Calculated properties

* Sr2Nb2O7 [C2/m]: MACE-MPA-0 (machine-learned potential) G_VRH 19.73 GPa, E_VRH 53.88 GPa, Poisson's ratio (Voigt–Reuss–Hill average) 0.366, aggregate compressional wave velocity VP 4.924 km/s, polycrystalline shear wave velocity 2.265 km/s, Debye temperature from elastic constants 286.9 K